Computed values

Task: estimate the HSE06 result for a neutral fluorine monovacancy (V_F) (site 2 of 2) in Nb2F5 (Im-3m) (42-atom cell, Nb-rich growth conditions) (remark: doubtful: it includes the strain energy of another functional's geometry).
Answer: formation energy 1.80 eV

Task: estimate the PBEsol result for ScRh6As4 (P-6m2).
Answer: density of states within about 0.4 eV of the Fermi level 0.531 states/eV per atom

Q: What does r2SCAN give for a (100)-oriented ZrRhAg2 surface (I4/mmm) (5.7 Å thin film)?
A: The mean distance to the nearest neighbour is 2.704 Å, the distance between the film's outermost nuclei is 4.089 Å and the shortest distance between two atoms is 2.573 Å.

Q: What does r2SCAN+D3(BJ) give for a substitutional tantalum impurity at the vanadium site (Ta_V) in NbVS5 (P21/m) (sublattice concentration 1/4)?
A: The lattice constant a is 8.792 Å, the lattice constant b is 3.367 Å and the lattice constant c is 9.956 Å.

Task: estimate the TASK result for LuGaO3 (R-3c).
Answer: hole mass (harmonic mean over directions) 1.578 m_e

Task: estimate the r2SCAN result for a neutral silicon monovacancy (V_Si) (site 7 of 8) in Pt5Ni3Si8 (Pm) (32-atom cell, chemical potentials of the pure elements).
Answer: formation energy 1.15 eV

Task: estimate the r2SCAN+rVV10 result for Sc4Ge2O (I4/mmm).
Answer: density of states within about 0.2 eV of the Fermi level 1.010 states/eV per atom

Task: estimate the r2SCAN-L result for Ca3Mg4 (I4/mmm) (remark: doubtful: it includes the strain energy of another functional's geometry).
Answer: formation energy -0.05 eV/atom

Q: What does BLYP give for a (101)-oriented slab of BaRu2As2 (≈8-Å-thick layer with the outermost As substituted by Sb, indices in the ordered crystal's lattice basis)?
A: The work function is 4.07 eV.

Task: estimate the r2SCAN result for a (010)-oriented RbGeF2Cl surface (P21/m) (9.0 Å thin film).
Answer: electron affinity 2.01 eV

Q: What does optB86b-vdW give for a (001)-oriented Mg8Bi surface (I4/mmm) (8.9 Å thin film) (remark: doubtful)?
A: The density of states within about 0.2 eV of the Fermi level is 0.519 states/eV per atom.

Task: estimate the r2SCAN+rVV10+SOC result for orthorhombic palladium monosilicide.
Answer: theoretical band gap 0.00 eV
Measurements on PdSi (Pnma) find a band gap of 0 eV (B31, a metal, no gap).

Task: estimate the r2SCAN+SOC result for a substitutional mercury impurity at the silver site (Hg_Ag) in stannite Ag2CdGeSe4 (sublattice concentration 1/8).
Answer: substitution energy 0.59 eV

Task: estimate the PET-OMAD-S (machine-learned potential) result for a (11-20)-oriented YHf2N3 surface (P-3m1) (8.1 Å thin film).
Answer: surface energy 2.60 J/m2

Task: estimate the MS1 result for Ca3MgNb2N6 (P1) (remark: doubtful: this method may have relaxed the cell to another structure than the given one).
Answer: hole mass (harmonic mean over directions) 1.032 m_e

Q: What does r2SCAN give for a (101)-oriented Mg4AlSn surface (P4/mmm) (3.9 Å thin film)?
A: The mean distance to the nearest neighbour is 2.800 Å, the distance between the film's outermost nuclei is 1.418 Å and the shortest distance between two atoms is 2.790 Å.